Simulation summary

- Rb₇LiO₄ in P-43m, no. 215: MACE-MPA-0 (machine-learned potential) (remark: doubtful: the cell and its end members may not have kept one structure) mixing energy relative to Li₂O and Rb₂O in the Fm-3m structure 141.3 meV/atom